compound	space group	case	method	remark	conduction band minimum below the vacuum level [eV]	experimental value
As1 Ga5 P4(100)	Imm2	thickness t = 7.9 Å	HSE06@PBE	-	3.80	-
PtS2	P-3m1	sheet, 3 layers	optB88-vdW	-	4.85	-
O1 Pb1	P4/nmm	sheet, 4-layer-thick film	DFT-LDA	-	2.99	-
Mo1 S4 W1	C2/m	sheet, number of layers: 1	PBE+D3(BJ)	-	3.98	-
Cd1 In1 O4 Sc1(112̄0)	R3m	thickness t = 3.5 Å	DFT-LDA	-	4.65	-
B1 N1	P6̄m2	sheet, 4-layer-thick film	r²SCAN	doubtful	1.20	B1 N1 (cubic, F-43m): electron affinity -0.3 eV
Al2 As5 B3(100)	C2	thickness t = 12.4 Å	r²SCAN	-	3.73	-
cerussite (PbCO3)	Pnma	(010) surface, 10.3 Å film	GGA-PBEsol	-	3.40	-